First-principles data

formula; case; functional; d_min(O_mol–H_sheet) [Å]; N-O bond length in the molecule [Å]; maximum displacement of the membrane atoms [Å]; net spin magnetic moment μs [Bohr magnetons]
one NO molecule on free-standing monolayer h-BN with a triangular nine-atom hole (six B and three N) whose 9 rim atoms each carry one H; in its physisorption well on the way out; r²SCAN+rVV10; 2.65; 1.161; 0.07; 1